[DFT-r2SCAN] bixbyite In2O3 in Ia-3, Ge on In's site next to Mg on In's site, charge 0, on the In site with 6 O at 2.18 Å and the In site with 6 O at 2.13 to 2.23 Å (remark: such values missed their lab check, which had only other elements): initial-state In 3d BE shift vs. the perfect crystal (avg. of 2 atoms, 2.8 Å from defect center) = 0.03 eV, ΔEB(In 3d) w.r.t. perfect bulk (initial-state approx., 1 atom, 3.9 Å from defect center) = -0.08 eV, ΔEB(In 3d) w.r.t. perfect bulk (initial-state approx., 1 atom, 4.5 Å from defect center) = -0.14 eV